Calculated properties

amorphous Si63Al37 oxynitride with 24% N; r2SCAN with HSE06's shift (remark: a learned potential made the glass); theoretical Tauc gap 5.71 eV; refractive index at 633 nm 1.666
a-(SiO2)0.62(MgO)0.31(Y2O3)0.07; r2SCAN with HSE06's shift (remark: a learned potential made the glass); theoretical Tauc gap 6.43 eV; refractive index at 633 nm 1.616
a-(La2O3)0.61(Y2O3)0.39; r2SCAN with HSE06's shift (remark: a learned potential made the glass); theoretical Tauc gap 5.05 eV; refractive index at 633 nm 2.038
a-Ge27Se66S7 (at.%); r2SCAN with HSE06's shift (remark: a learned potential made the glass; this method failed a lab check: Tauc gap, between like materials); theoretical Tauc gap 1.98 eV
a-In18Sb20Te52S10 (at.%); r2SCAN with HSE06's shift (remark: a learned potential made the glass; this method failed a lab check: Tauc gap, between like materials); theoretical Tauc gap 0.889 eV
a-(ZrO2)0.568(SiO2)0.295(La2O3)0.136; r2SCAN with HSE06's shift (remark: a learned potential made the glass); theoretical Tauc gap 5.44 eV; refractive index at 633 nm 1.961
a-Sn15Ge19Si16Te50 (at.%); r2SCAN with HSE06's shift (remark: a learned potential made the glass; this method failed a lab check: Tauc gap, between like materials); theoretical Tauc gap 0.696 eV
a-(ZrO2)0.433(La2O3)0.204(HfO2)0.293(Al2O3)0.07; r2SCAN with HSE06's shift (remark: a learned potential made the glass); theoretical Tauc gap 5.41 eV; refractive index at 633 nm 2.062
a-(HfO2)0.742(MgO)0.134(SiO2)0.093(Al2O3)0.031; r2SCAN with HSE06's shift (remark: a learned potential made the glass); theoretical Tauc gap 5.47 eV; refractive index at 633 nm 1.986
a-(ZrO2)0.54(Al2O3)0.248(Ta2O5)0.212; r2SCAN with HSE06's shift (remark: a learned potential made the glass); theoretical Tauc gap 4.84 eV; refractive index at 633 nm 2.025
a-(ZnO)0.38(TiO2)0.05(TeO2)0.57; r2SCAN with HSE06's shift (remark: a learned potential made the glass); theoretical Tauc gap 3.83 eV; refractive index at 633 nm 2.103
amorphous Si65Ba35 oxynitride with 29% N; r2SCAN with HSE06's shift (remark: a learned potential made the glass); theoretical Tauc gap 4.98 eV; refractive index at 633 nm 1.767
a-Ge10Sb32Se58 (at.%); r2SCAN with HSE06's shift (remark: a learned potential made the glass; this method failed a lab check: Tauc gap, between like materials); theoretical Tauc gap 1.33 eV
a-(TiO2)0.456(GeO2)0.374(Ta2O5)0.17; r2SCAN with HSE06's shift (remark: a learned potential made the glass); theoretical Tauc gap 4.41 eV; refractive index at 633 nm 2.038
a-In2O3–WO3 (90.5 mol% In2O3, 9.5 mol% WO3); r2SCAN with HSE06's shift (remark: a learned potential made the glass); theoretical Tauc gap 2.38 eV; refractive index at 633 nm 2.152
a-(SiO2)0.721(Al2O3)0.163(MgO)0.116; r2SCAN with HSE06's shift (remark: a learned potential made the glass); theoretical Tauc gap 6.38 eV; refractive index at 633 nm 1.549